First-principles data

Q: What does DD-r2SCANH with spin-orbit coupling give for monoclinic Cs2GeSbAs [C2/m]?
A: The energy by which the lowest direct gap exceeds the band gap with the DD-r2SCANH functional is 0.24 eV.

Q: What does GGA-PBE give for cubic CuZr [Pm-3m]?
A: The atomic volume is 18 Å3/atom.

Q: What does r²SCAN give for tetragonal Al2OsTc [P4/nmm]?
A: The calculated bandgap energy is 0.0 eV.

Task: estimate the GGA-PBEsol result for tetragonal TiSiS [I4/mmm].
Answer: volumetric mass density 4.11 g/cm³ and DOS(E_F) 0.62 per eV per atom

Task: estimate the r2SCAN+rVV10 result for trigonal IrKTe2 [P-3m1].
Answer: volumetric mass density 7.28 g/cm³, ΔE vs. competing phases 22 meV per atom and cohesive energy (E_coh) 4.02 eV per atom

Q: What does r2SCAN, for the best-conducting or the mean polarisation give for hexagonal FeNbB [P-62m]?
A: The lowest plasmon energy for the most conductive or the average polarisation is 22.76 eV.

Q: What does r2SCAN+rVV10 give for BaTi2O5 [C2/m]?
A: The magnetic moment per atom is 0.0 Bohr magnetons per atom.

Q: What does r2SCAN+rVV10 give for trigonal ScLiCs2I6 [P-3m1]?
A: The frequency of the highest optical mode at q = 0 neglecting LO–TO splitting is 302 cm⁻¹, the wavenumber of the most intense Raman band in the 120–400 cm⁻¹ region is 128 cm⁻¹, the Raman efficiency of the most intense line between 120 and 400 cm⁻¹ is 471.9 10⁻⁹ per cm and steradian, the combined scattering efficiency of all Raman peaks from 120 to 400 cm⁻¹ (longitudinal optical phonons omitted) is 471.9 10⁻⁹ per cm and steradian and the integrated intensity of the strongest Raman peak between 120 and 400 cm⁻¹ relative to the whole spectrum is 40 %.

Task: estimate the r²SCAN result for tetragonal Al4PtPd [P4/mmm].
Answer: magnetic moment per atom 0.0 Bohr magnetons per atom

Q: What does r²SCAN give for Sc2SnC [P63/mmc]?
A: The spectral width of the hyperbolic region is 0.46 eV, the chroma √(a*² + b*²) is 10, the CIELAB lightness is 78, the color coordinate a* is -1, the colour coordinate b* is 10 and the smallest principal value of ħω_p is 1.62 eV.

Task: estimate the HSE result for monoclinic thallium tetrachlorozincate [P21/c].
Answer: calculated bandgap energy 5.0 eV

Measurements on PbRb2O3 (Pnma) find a density of 5.84 g/cm³ (single crystal, X-ray density, X-ray diffraction).
Q: What does r2SCAN+rVV10 give for orthorhombic PbRb2O3 [Cmc21]?
A: The volumetric mass density is 5.91 g/cm³, the ΔE vs. competing phases is -42 meV per atom and the cohesive energy (E_coh) is 3.62 eV per atom.

Q: What does GGA-PBEsol give for Zr3Ti3NiTe2 [P-62m]?
A: The square-wire resistivity ρ (w = 8 nm, T = 300 K) is 29.2 μΩ·cm.

Task: estimate the HSE result for orthorhombic BiCdCa2As [Cmc21].
Answer: atomic volume 29 Å3/atom

Q: What does r2SCAN+rVV10 give for orthorhombic YPoSe [Immm]?
A: The solar absorptance α_s (flat surface) is 57 %, the LSPR quality factor −ε′/ε″ (λ = 633 nm) is 0.00, the reflectance (633 nm) is 45 %, the light transmittance τ_v of a layer of thickness 10 nm under daylight illumination is 71 % and the difference in %R between polarizations (λ = 633 nm) is 50 points.

Q: What does r²SCAN give for cubic Ga3Yb [Pm-3m]?
A: The ρ_ph(300 K) along the best-conducting direction (r2SCAN) is 13.30 μΩ·cm, the resistivity ratio of the least conductive to the most conductive direction at the r2SCAN level is 1, the phonon contribution to the electrical resistivity at 77 K (Ziman formula) is 2.60 μΩ·cm, the phonon-limited temperature coefficient of resistivity α (r2SCAN, 300 K) is 0.348 % per K, the Drude momentum relaxation time at T = 300 K calculated with r²SCAN is 14.2 fs and the intraband plasma energy at the r2SCAN level is 5.09 eV.